DFT results

compound; system; method; result
gallium nitride; pair made of a Sc-on-Ga substitution and a Li-on-Ga substitution, charge 0, spin 1, about Cs symmetry, nucleus: Ga with 4 N at 1.93 to 1.94 Å, 1.94 Å from the atom with the most spin, mean of 2 alike; HSE06; "C_Q(⁶⁹Ga) 13.0 MHz; EFG asymmetry (V_xx − V_yy)/V_zz 0.12; Voronoi spin population of the atom -0.007 electrons; s-orbital spin population in the atom's PAW sphere -0.006 electrons; p-projected spin magnetization within the atom's PAW sphere -0.010 electrons; integrated d spin density inside the atomic PAW sphere 0.009 electrons"
β-gallium oxide; Tc-on-Ga substitution, charge +3, spin 1/2, on the Ga site with 4 O at a mean 1.84 Å, about Cs symmetry, nucleus: Ga with 4 O at 1.81 to 1.97 Å, 3.16 Å from the atom with the most spin, mean of 2 alike; DD-PBE0 on HSE06 geometries; "C_Q(⁶⁹Ga) 54.8 MHz; Voronoi spin population of the atom 0.006 electrons"